First-principles data

r2SCAN predicts that Ru_Al at the Σ3 (112)[1-10] STGB in CsCl-type RuAl (Al site at 1.4 Å from the GB plane, 1 antisite/0.87 nm²) (remark: not checked against measurements; the host has moments that may be an artifact) has a segregation energy from a substitutional site in bulk RuAl (negative if bound) of -0.12 eV.